First-principles data

We ran LDA on Li2CN2 in I4/mmm and found that its electron effective mass is 0.70 mₑ. When CI3F3Ge in C2/m is calculated with r2SCAN+D3(BJ), the electron effective mass is 1.11 mₑ. We ran r2SCAN on CsScS2 in P63/mmc (external pressure of 1.5 GPa) and found that its electron effective mass is 0.56 mₑ. When KMg4PAs2 in P4/mmm (external pressure of 2 GPa) is calculated with GLLB-SC, the electron effective mass is 0.37 mₑ. When CdGaPSe in R3m is calculated with r2SCAN, the electron effective mass is 0.09 mₑ. We ran GLLB-SC on chalcopyrite CuAlTe2 and found that its electron effective mass is 0.13 mₑ. When Pb2MgSTeSe in Cm is calculated with optPBE-vdW (remark: doubtful), the electron effective mass is 0.25 mₑ. When Al3GaNPAs2 in Cm is calculated with HSE06, the electron effective mass is 0.21 mₑ. We ran rev-vdW-DF2 on Ga4Se3S in P63mc (-1.2% uniaxial strain parallel to [1-100]) and found that its electron effective mass is 0.13 mₑ. We ran LDA+U on Ba2Ag2ZnO2S2 in I4/mmm and found that its electron effective mass is 0.18 mₑ. When SiTe2 in P21/c is calculated with TPSS, the electron effective mass is 0.81 mₑ. We ran r2SCAN on Al7P2As3Sb2 in R3m and found that its electron effective mass is 0.34 mₑ. We ran PBEsol on CdHgZn6Te8 in Cm (-1.5% uniaxial strain parallel to [010]) and found that its electron effective mass is 0.06 mₑ. When HfGeN2O in Cc (biaxial ε_∥ = -1.5%, (001) plane) is calculated with r2SCAN, the electron effective mass is 0.59 mₑ. We ran PBEsol on Rh2O3(II)-type In2O3 and found that its electron effective mass is 0.14 mₑ. Experimentally, In2O3 (cubic, Ia-3) has an electron mass of 0.3 m_e. We ran PBEsol on LiMgAsO4 in I-4 and found that its electron effective mass is 0.50 mₑ. When InSiO3 in P-31m (-3% uniaxial strain parallel to [1-100]) is calculated with HSE06, the electron effective mass is 0.35 mₑ. We ran LDA on C8H18N2Te4 in C2/m and found that its electron effective mass is 1.20 mₑ. When PbCd2SSe2 in Cm is calculated with PBEsol (remark: doubtful), the electron effective mass is 0.41 mₑ. When C12H14N4O6Zn in P-1 (external pressure of 2 GPa) is calculated with rVV10, the electron effective mass is 1.69 mₑ. When Hf2SnSSe5 in P3m1 is calculated with rev-vdW-DF2, the electron effective mass is 0.42 mₑ. We ran HSE06 on Mg3La2LuN3O3 in C2/m and found that its electron effective mass is 0.33 mₑ. We ran r2SCAN on H8N2ClF in F-43m and found that its electron effective mass is 0.44 mₑ. We ran SCAN on W2MoSe6 in P-6m2 (-0.75% biaxial strain in the (0001) plane) and found that its electron effective mass is 0.53 mₑ.